Calculated properties

Within r2SCAN meta-GGA, Sr3MgPdO6 (space group R-3c) is found to have a bulk modulus of 118 GPa.
Within r2SCAN meta-GGA, La6Ir3In (space group P21/m) is found to have an energy of formation of -0.71 eV per atom.